DFT (r2SCAN) predicts that In substituting for Ge (site 5 of 8) in Sn3Ge8Si (space group Pmm2) (1 in 16) has a lattice constant a of 4.138 Å, a cell parameter along the b axis of 4.186 Å, a c-axis length of 17.95 Å, an average distance from the dopant site to its 4 nearest neighbors of 2.615 Å and a change in average atomic volume of 1.694 %. DFT (PBEsol) predicts that Ti2VSi2 (space group P4/mbm) has a lattice constant a of 6.438 Å, a c-axis length of 3.433 Å, a calculated density of 4.734 g cm⁻³, an average distance from each atom to its closest neighbor of 2.448 Å and a shortest interatomic distance d_min of 2.369 Å.